Calculated properties

formula, symmetry, case, method, remark, result
BN, F-43m, "interstitial Cu, charge -1, no free-carrier scattering, 1e20 defects/cm³", r2SCAN + T-matrix and Boltzmann transport, this method missed its lab check on dopants that give free carriers; the defect's scattering is probably a little low, average inverse relaxation time for phonon-defect scattering at 3 THz 1.5 ns⁻¹; average inverse relaxation time for phonon-defect scattering at 4 THz 8.3 ns⁻¹; average inverse relaxation time for phonon-defect scattering at 6 THz 410 ns⁻¹; average inverse relaxation time for phonon-defect scattering at 8 THz 190 ns⁻¹; average inverse relaxation time for phonon-defect scattering at 12 THz 200 ns⁻¹; average inverse relaxation time for phonon-defect scattering at 16 THz 190 ns⁻¹
antiparallel bilayer SnS₂ sliding from AbC AcB to AbC BaC stacking, -, "under a vertical pressure of 8 GPa, sites lettered from the bottom, anions in capitals", DFT-LDA, not checked against measurements, FK-model line energy of a shear stacking boundary 1.693 eV/nm; tensile domain-wall energy per unit length in the FK model 2.746 eV/nm; tensile soliton width (Frenkel-Kontorova model) 2.49 nm
the aqueous cleavage of the Si-Ge bond of Si(GeH3)2(OH)-GeH3 (a cluster model of SiGe) by F⁻, -, "3 further explicit waters, etchant at 1 mol/L, associative path", ωB97M-V/SMD//B3LYP-D4, this method missed its lab check, "E_el(reactant complex) − E_el(separated reactants) -49.8 kJ mol⁻¹; relative electronic energy of TS1 (Si–F bond forming, separated reactants = 0) -29.6 kJ mol⁻¹; electronic energy of formation of the first intermediate (adduct) from the isolated reactants -40.9 kJ mol⁻¹; INT2 electronic energy relative to infinitely separated reactants (bond broken, new substituent on the central atom) -35.8 kJ mol⁻¹; third-step (H transfer) transition-state electronic energy relative to the reactants at infinite separation -10.9 kJ mol⁻¹; ΔE_el(separated reactants → product complex) -103.7 kJ mol⁻¹"
H interstitial in amorphous InGaZnO₄, -, "168-atom sample no. 5, Fermi level at the conduction band minimum, against ½H2", HISS, a learned potential made the glass; not checked against measurements, "lowest defect formation energy over all sites, charge state +1 -0.59 eV; formation energy at the most stable site in charge state -1 (hydride only at charge -1) 0.22 eV"
"C–Sb pair (neutral atoms, isolated)", -, "lowest electronic state found, head-on collision, by centre-of-mass energy", scalar-relativistic MP2, not checked against measurements, distance of closest approach at 1000 eV 0.4299 Å; distance of closest approach at 3000 eV 0.273 Å
isolated Co adatom on Cu(111) with 25% Si in the top layer, -, -, transition-state theory on RPBE with r2SCAN+rVV10's prefactor, not checked against measurements; the added element's arrangement is assumed, per-path rate constant for hopping in the lowest-barrier direction at 25 °C 2200 s⁻¹; per-path rate constant for hopping in the lowest-barrier direction at 100 °C 150000 s⁻¹; per-path rate constant for hopping in the lowest-barrier direction at 250 °C 1.9e+07 s⁻¹; per-path rate constant for hopping in the lowest-barrier direction at 400 °C 2.7e+08 s⁻¹
the gas-phase ion-pair formation e⁻ + MoCp2Me2 → MoCpMe2⁺ + Cp⁻ + e⁻, -, -, PBE0-D3(BJ)//ωB97X-D3(BJ), not checked against measurements; a ground state's spin is unsure, 0 K thermochemical threshold energy 7.94 eV
zincblende InAs, -, "substitutional antimony on the indium site (SbIn), charge +2, no free-carrier scattering, 1e20 defects/cm³", HSE06 (partly with r2SCAN force constants) + T-matrix and Boltzmann transport, the same calculation in r2SCAN missed its lab check on dopants that give free carriers, average phonon-defect scattering rate at 0.5 THz due to the mass difference only 0.00021 ns⁻¹; average phonon-defect scattering rate at 1 THz due to the mass difference only 0.0060 ns⁻¹; average phonon-defect scattering rate at 1.5 THz due to the mass difference only 0.12 ns⁻¹; average phonon-defect scattering rate at 2 THz due to the mass difference only 0.20 ns⁻¹
gas-phase dissociative ionization e⁻ + GeMe3(CF3) → GeMe3⁺ + CF3 + 2 e⁻, -, -, PBE0-D3(BJ)//ωB97X-D3(BJ), not checked against measurements, 0 K thermochemical threshold energy 9.63 eV
reaction Ni(CH3CH(CH2)CH3)Cl* → Ni(CH3C(CH2)CH3)Cl* + H* on Al/Ni-terminated NiAl(110), -, -, harmonic transition-state theory on optB88-vdW//rev-vdW-DF2, "the same calculation in rev-vdW-DF2 missed its lab check on barriers; the barrier may be too low, as DFT didn't follow the whole path", "log10(k_f/s⁻¹) at 200 °C 8.9; log10(k_f/s⁻¹) at 300 °C 9.6; log10(k_f/s⁻¹) at 400 °C 10.1; log10 of the reverse rate constant in s⁻¹ at 300 °C, per site at unit coverages 6.3"
an O vacancy with added NH near the interface of amorphous SiO2 on amorphous InGaZnO4, -, 3.3 Å into the amorphous InGaZnO4 from interface 1, r²SCAN, one site in one model; the glass itself may hold the carrier; the passivant doesn't stay bonded at the defect; includes a wider rearrangement of the stack; an unsure charge correction; the same calculation in HSE06 missed its lab check, "E(+4/+2) − E_V, with E_V of amorphous InGaZnO₄ 0.53 eV; E(+2/0) − E_V, with E_V of amorphous InGaZnO₄ 0.87 eV"
gas-phase dissociation Si(CH2SiMe3)F3 → SiF3 + CH2SiMe3, -, -, PBE0-D3(BJ)//ωB97X-D3(BJ), not checked against measurements, bond dissociation energy at 0 K 4.28 eV
regular-density glassy SiO₂ (structure created by bond switching), -, "reaction Si-O + H2O → Si-OH + H-O of one molecule with one Si-O bond, at one 1.61 Å bond picked as typical, with the attacked Si bonded to 4 O, and the leaving O to 2 Si at an angle of 166° to the bond", r2SCAN+rVV10, "the glass is a bond-switching model; the highest of 2 saddles; rough, as the saddle's unstable mode wasn't resolved; the attacked bond doesn't fully break; a higher saddle may lie on the way", ZPE correction to the barrier measured from the separated reactants (free gas and empty glass) 0.08 eV
PF₂O* on Mo(110), -, -, r2SCAN+rVV10//rev-vdW-DF2, the same calculation in rev-vdW-DF2 missed its lab check, "formation energy (gas-phase reference states: H₂O, PH₃, HF, H₂) -4.00 eV"
aqueous equilibrium [CeF4(H2O)2]⁻ + F⁻ ⇌ [CeF5]²⁻ + 2 H2O, -, -, LC-ωPBE-D3(BJ)/SMD//B3LYP-D4 with no outer waters, the same calculation in ωB97M-V/SMD missed its lab check; the method's mean absolute error on like measurements is 8.8 log units, lg K for complex formation at 25 °C 10.3
Si₃₂C₁₆O₄₈H₃₂ model of organosilicate glass (SiCOH) in which one bridge in four is CH₂, -, "reaction Si-C + H2O → Si-OH + H-C of one molecule with one Si-C bond, at one 1.86 Å bond picked as typical, with the attacked Si bonded to 3 O and 1 C, and the leaving C to 2 H and 2 Si at angles of 106°, 109° and 117° to the bond", rev-vdW-DF2 on r2SCAN+rVV10 geometries, "barely checked against measurements; the glass is a bond-switching model; probably about 0.2 eV too low, to judge by coupled cluster on molecules", E_TS (vs. free gas + empty glass) 1.91 eV; E_act with respect to the molecule's most favorable state next to the bond 2.28 eV
"Hf–Os pair (neutral atoms, isolated)", -, "lowest electronic state found, spin-unrestricted", scalar-relativistic r2SCAN, "spin-contaminated, so the true ground state's may differ", net number of unpaired spins at a separation of 1.5 Å 0.00
C(C)CCHCHCH ring adsorbed on Ir(211), -, -, rev-vdW-DF2, -, minimum bond length from adsorbed-species carbon to surface iridium 1.97 Å; length of the longest C-C bond within the adsorbed species 1.47 Å; adsorbate C–H bond length 1.09 Å
3C-SiC, "F4̄3m, No. 216", "substitutional selenium on the carbon site (SeC), charge +1, 1 unpaired electron, no free-carrier scattering, 1e20 defects/cm³", HSE06 (partly with r2SCAN force constants) + T-matrix and Boltzmann transport, the same calculation in r2SCAN missed its lab check on dopants that give free carriers; the defect's scattering is probably a little low; leaves out scattering by the defect's spin or reorientation, mode-averaged phonon-defect scattering rate at 2 THz with only the interatomic force constants (IFCs) perturbed 0.044 ns⁻¹; mode-averaged phonon-defect scattering rate at 3 THz with only the interatomic force constants (IFCs) perturbed 0.28 ns⁻¹; mode-averaged phonon-defect scattering rate at 4 THz with only the interatomic force constants (IFCs) perturbed 1.2 ns⁻¹; mode-averaged phonon-defect scattering rate at 6 THz with only the interatomic force constants (IFCs) perturbed 13 ns⁻¹; mode-averaged phonon-defect scattering rate at 8 THz with only the interatomic force constants (IFCs) perturbed 120 ns⁻¹; mode-averaged phonon-defect scattering rate at 12 THz with only the interatomic force constants (IFCs) perturbed 71 ns⁻¹
elementary step MoOI* + * → MoI* + O* on Mo₃Si(110) with Si termination, -, -, harmonic transition-state theory on RPBE//rev-vdW-DF2, -, "log10(k_f/s⁻¹) at 200 °C 4.0; log10(k_f/s⁻¹) at 300 °C 5.6; log10(k_f/s⁻¹) at 400 °C 6.7; log10 of the reverse rate constant in s⁻¹ at 300 °C, per site at unit coverages 7.8"
deprotonation of aqueous [Cr(NH₃)(H₂O)₅]³⁺ to give [Cr(NH₃)(OH)(H₂O)₄]²⁺ and H⁺, -, -, PBE0-D3(BJ)/SMD//B3LYP-D4 with 12 explicit outer waters, the same calculation in ωB97M-V/SMD missed its lab check; the method's mean absolute error on like measurements is 2.2 log units, negative base-10 logarithm of the acid dissociation constant at 25 °C 1.2
dissociative electron capture by NiF yielding Ni⁻ + F in the gas phase, -, -, ωB97M-V//ωB97X-D3(BJ), not checked against measurements, 0 K thermochemical threshold energy 3.43 eV
amorphous MgSiO₃ network, -, "reaction Mg-O + HF → Mg-F + H-O of one molecule with one Mg-O bond, at one 1.86 Å bond picked for a low transition state, with the attacked Mg bonded to 5 O, and the leaving O to 1 Si and 1 Mg at an angle of 148° to the bond", PBE0-D3(BJ) on r2SCAN+rVV10 geometries, the same calculation in r2SCAN+rVV10 missed its lab check on reaction energies; a learned potential made the glass; the search is unsure in glasses with a metal; the molecule falls apart with no barrier; the attacked bond doesn't fully break, "energy of reaction from the separated gas molecule and glass, negative when energetically favored -0.73 eV"
"ZrO₂:(Al,F) in the polar Pca2₁ phase, 3.12% cation-site Al and 1.56% anion-site F", -, "stress-free, one quasi-random Zr31AlO63F cell, uniform polarization reversal through the tetragonal structure", GGA-PBEsol, the same calculation in r2SCAN+rVV10 missed its lab check; real films switch at far lower fields, "E_c (intrinsic, max. path slope, forward) 9.9 MV/cm; intrinsic coercive field for backward switching, from the steepest slope of the energy path 10.6 MV/cm"
"K–Se pair (neutral atoms, isolated)", -, lowest electronic state found, scalar-relativistic r2SCAN, -, E_HOMO at R = 0.5 Å -3.56 eV; E_HOMO at R = 0.6 Å -2.83 eV; E_HOMO at R = 0.7 Å -3.37 eV; E_HOMO at R = 0.8 Å -4.13 eV; E_HOMO at R = 0.9 Å -2.73 eV; E_HOMO at R = 1 Å -1.79 eV
ruthenium silicide (Ru₂Si), "Pnma, No. 62", -, RPBE, not checked against measurements, unbound Schottky defect formation energy per f.u. 5.36 eV; formation energy of a well-separated antisite pair 2.00 eV; Ru Frenkel pair formation energy for well-separated defects 5.37 eV; Si Frenkel pair formation energy for well-separated defects 5.41 eV
gas-phase dissociation GaCl2(NMe2) → GaCl(NMe2) + Cl, -, -, PBE0-D3(BJ)//ωB97X-D3(BJ), not checked against measurements, bond dissociation energy at 0 K 4.30 eV
"wurtzite GaN doped with Sc (16.7% of all cation sites), with the dopants restricted to alternating c-planes", -, "stress-free, Ga40Sc8N48 cell", r2SCAN+rVV10, not checked against measurements, k_t² 3.5 %
"Al/Ta co-substituted rutile TiO₂ (1 Al and 1 Ta per 8 f.u., each replacing one Ti)", -, "lowest arrangement found, (110) film at +2% biaxial strain, space group P1", r2SCAN+rVV10, not checked against measurements; for one orientation of the dopants, maximum oxygen offset with respect to its site in the ideal structure 0.05 Å
zincblende Si₀.₅Ge₀.₅, -, "germanium self-interstitial (Geᵢ), an ordered alloy, charge 0", r²SCAN, "metastable, as the same atoms form a lower defect; leaves out electrons in basins with no nucleus", average Bader charge of 2 Si atoms 4.1 Å from the defect center 0.34 e; average Bader charge of 4 Ge atoms 4.5 Å from the defect center -0.33 e; average Bader charge of 2 Ge atoms 6.3 Å from the defect center -0.39 e
AbBcA BaCcB-stacked α-In₂Se₃ bilayer with the fourfold-coordinated sides facing outward, -, "at +4% biaxial strain, sites lettered from the bottom, anions in capitals", optB86b-vdW, "not checked against measurements; rough, as the gap is nearly or fully closed", dipole potential step (upper vacuum relative to lower vacuum) 29.7 mV; interlayer shear mode frequency in the rigid-layer approximation 14.4 cm-1; ω_LBM (rigid layers) 22.8 cm-1; difference in mean electrostatic potential at the atomic sites (upper layer minus lower) 31.3 mV
"Pca2₁ HfO₂ with 3.12% Ca on cation sites, compensated by vacancies on 1.56% of O sites", -, "(001) film at +2% biaxial strain, one quasi-random Hf31CaO63 cell, single domain, axis 1 the long one and 3 along the polarization as counted from fluorite", GGA-PBEsol, not checked against measurements, elastic tensor component C11 259 GPa; elastic tensor component C22 354 GPa; elastic tensor component C33 344 GPa; elastic tensor component C23 107 GPa; elastic tensor component C13 76 GPa; elastic tensor component C12 81 GPa